DFT results

crystal  symmetry  functional  remark  mixing energy relative to Y$_2$O$_3$ and In$_2$O$_3$ in the C2/m structure [meV atom⁻¹]
YIn$_5$O$_9$  Cm, #8  DFT (PBEsol)  doubtful: the cell and its end members may not have kept one structure  -0.069
Y$_4$In$_2$O$_9$  Cm, #8  TM  doubtful: it includes the strain energy of another functional's geometry  33.18